At the rev-vdW-DF2 level, BaSrTl$_4$S$_4$ [P2/m] shows a mean electron effective mass of 0.31 electron masses. According to r2SCAN, zirconium germanate [P2$_1$/c] has a mean electron effective mass of 0.80 electron masses. According to optPBE-vdW, NbVO$_5$ [P4/nmm] (remark: doubtful) has a mean electron effective mass of 0.94 electron masses. At the HSE03 level, a freestanding sheet of SbAt$_3$ [R$\bar{3}$] (2 layers) shows a mean electron effective mass of 0.23 electron masses.